Simulation summary

With r²SCAN, we obtain for Zn2Mn3Cr3VSbS8 [P31m, no. 157] (remark: the magnetic order is undecided) a largest atomic moment of 4.25 μB, a magnetisation of 0.00 T, a size of the spin polarisation at Fermi level of 0.00 % and a lead of parallel spins over the best other order of -30.5 meV per magnetic atom.
Calculations on W4Mn3Fe5 [P-6m2, no. 187] with r²SCAN yield a largest atomic moment of 2.56 μB, a magnetisation of 0.66 T, a size of the spin polarisation at Fermi level of 6 % and a lead of parallel spins over the best other order of -68 meV per magnetic atom.
With r²SCAN+rVV10, we obtain for Sc5Co2Bi [P4/mmm, no. 123] a largest atomic moment of 1.30 μB, a magnetisation of 0.24 T, a size of the spin polarisation at Fermi level of 52 % and a lead of parallel spins over the best other order of 18 meV per magnetic atom.
Calculations on ScTi3Fe4Sb4 [P-43m] with r²SCAN yield a largest atomic moment of 2.13 μB, a magnetisation of 0.25 T and a size of the spin polarisation at Fermi level of 79 %.
Calculations on RaLaFe2O5 [Pmma, no. 51] with r²SCAN+U yield a largest atomic moment of 3.73 μB, a magnetisation of 0.00 T and a lead of parallel spins over the best other order of -144 meV per magnetic atom.
With r²SCAN, we obtain for Fe5Co4Al [P4/mmm] a largest atomic moment of 3.06 μB, a magnetisation of 2.08 T, a size of the spin polarisation at Fermi level of 13 % and a lead of parallel spins over the best other order of 75 meV per magnetic atom.
With r²SCAN, we obtain for TaV2Al [Fm-3m, no. 225] a largest atomic moment of 2.08 μB, a magnetisation of 0.00 T and a lead of parallel spins over the best other order of -379 meV per magnetic atom.
With r²SCAN, we obtain for Co2BeSi [Fm-3m] a largest atomic moment of 0.39 μB, a magnetisation of 0.00 T, a size of the spin polarisation at Fermi level of 0.00 % and a lead of parallel spins over the best other order of -11 meV per magnetic atom.
With r²SCAN, we obtain for Al5TiO9 [P-1, no. 2] a largest atomic moment of 0.64 μB, a magnetisation of 0.00 T and a lead of parallel spins over the best other order of -7 meV per magnetic atom.
With r²SCAN, we obtain for Gd3ZrO [Pm-3m] a largest atomic moment of 7.06 μB, a magnetisation of 0.00 T, a size of the spin polarisation at Fermi level of 0.00 % and a lead of parallel spins over the best other order of -29 meV per magnetic atom.
With r²SCAN, we obtain for Mo2Ni3P [R-3m] (remark: the magnetic order is undecided) a largest atomic moment of 0.42 μB, a magnetisation of 0.23 T, a size of the spin polarisation at Fermi level of 15 % and a lead of parallel spins over the best other order of 4 meV per magnetic atom.
Calculations on Fe6Al2H [Fm-3m, no. 225] with r²SCAN yield a largest atomic moment of 2.37 μB, a magnetisation of 1.70 T, a size of the spin polarisation at Fermi level of 1 % and a lead of parallel spins over the best other order of 135 meV per magnetic atom.
With r²SCAN, we obtain for Ca2Sm2MgMn4As4O4 [I4/mmm, no. 139] (remark: 4f moments left out) a largest atomic moment of 3.83 μB, a magnetisation of 0.00 T and a lead of parallel spins over the best other order of -511 meV per magnetic atom.
Calculations on Mn7C3 [Pnma, no. 62] with r²SCAN yield a largest atomic moment of 3.10 μB, a magnetisation of 0.00 T and a size of the spin polarisation at Fermi level of 0.00 %.
With r²SCAN, we obtain for Sc3AlO2 [P6_3/mmc, no. 194] (remark: the magnetic order is undecided) a largest atomic moment of 0.12 μB, a magnetisation of 0.07 T, a size of the spin polarisation at Fermi level of 6 % and a lead of parallel spins over the best other order of 0.0 meV per magnetic atom.
With r²SCAN, we obtain for Hf7Ti2CdSn2 [P4/mmm, no. 123] a largest atomic moment of 0.72 μB, a magnetisation of 0.00 T, a size of the spin polarisation at Fermi level of 0.00 % and a lead of parallel spins over the best other order of -24.9 meV per magnetic atom.
Calculations on Mn2CoH6 [Fm-3m, no. 225] with r²SCAN yield a largest atomic moment of 3.90 μB, a magnetisation of 0.00 T, a size of the spin polarisation at Fermi level of 0.00 % and a lead of parallel spins over the best other order of -114 meV per magnetic atom.
Calculations on HfTi2In [P4/mmm, no. 123] with r²SCAN yield a largest atomic moment of 0.87 μB, a magnetisation of 0.00 T, a size of the spin polarisation at Fermi level of 0.00 % and a lead of parallel spins over the best other order of -54 meV per magnetic atom.
Calculations on Mn3Fe3Co2Ni4 [P4mm, no. 99] with r²SCAN yield a largest atomic moment of 3.76 μB, a magnetisation of 2.26 T, a size of the spin polarisation at Fermi level of 63 % and a lead of parallel spins over the best other order of 21 meV per magnetic atom.
Calculations on ordered Hf0.25Ti0.75FeSb [I-42m, no. 121] with r²SCAN yield a largest atomic moment of 1.94 μB, a magnetisation of 0.21 T and a size of the spin polarisation at Fermi level of 93 %.